Computed values

Pd8Zn2P [P4/mmm, #123] | DFT-HSE06 | N(E) within ~0.4 eV of EF 0.419 states/eV per atom
TiMoAlN [P-3m1, #164] | HSEsol+SOC | N(E) within ~0.4 eV of EF 0.454 states/eV per atom
V3B2 [P4/mbm, #127], Er(V) (12-fold site), 1-in-18 replacement | DFT-r2SCAN | N(E) within ~0.4 eV of EF 0.450 states/eV per atom | near-EF spin polarization -2.30 % | cell spin magnetic moment 3.277 μ_B | largest atomic spin magnetic moment 2.969 μ_B
W3VS4Se4 [P3m1, #156], neutral v(Se) (site 3 of 4), 36 atoms per supercell | rVV10 | N(E) within ~0.4 eV of EF 0.169 states/eV per atom | near-EF spin polarization -29.44 % | cell spin magnetic moment 2.62 μ_B | largest atomic spin magnetic moment 0.797 μ_B
LaNbSi3 [P63/mmc] | DFT-HSE06 | N(E) within ~0.4 eV of EF 0.341 states/eV per atom
WPd7 [I4/mmm, #139], Cu(Pd) (next to 8 Pd and 4 W), doped with 14.3% copper | DFT-HSE06 | N(E) within ~0.4 eV of EF 0.645 states/eV per atom
YAuSi [P63mc, #186] | optB88-vdW | N(E) within ~0.4 eV of EF 0.432 states/eV per atom
Mg3Zn5S3O2SeTe2 [Pmm2, #25] | MS0 | N(E) within ~0.4 eV of EF 0.069 states/eV per atom
Ta4Mo3Ir [Pmmm, #47], Hf(Ta) (next to 4 Ir and 4 Mo), doped with 6.25% hafnium | MGGAC | N(E) within ~0.4 eV of EF 0.529 states/eV per atom
Ru3Rh2CoAl6 [Immm, #71], neutral Co(Ru) (site 2 of 2), 24 atoms per supercell | DFT-PBEsol | N(E) within ~0.4 eV of EF 0.413 states/eV per atom
Sr2Zn4Ga3Ge [C222, #21] | DFT-PBEsol | N(E) within ~0.4 eV of EF 0.351 states/eV per atom
niobium diselenide [P63/mmc, #194] | DFT (LDA) | N(E) within ~0.4 eV of EF 0.585 states/eV per atom
NbPtS3Se [Pm, #6], neutral V(S) (site 3 of 3), 24 atoms per supercell | r²SCAN+D3(BJ) | N(E) within ~0.4 eV of EF 0.179 states/eV per atom
dimagnesium carbide [P-3m1, #164] | DFT-r2SCAN | N(E) within ~0.4 eV of EF 0.293 states/eV per atom
ZrGaAl2 [P4/mmm, #123], Sc(Zr), 1-in-8 replacement | DFT-PBEsol | N(E) within ~0.4 eV of EF 0.423 states/eV per atom
Nb2MoVS8 [Pmm2, #25] | DFT-r2SCAN | N(E) within ~0.4 eV of EF 0.360 states/eV per atom | near-EF spin polarization -19.60 % | largest atomic spin magnetic moment 1.293 μ_B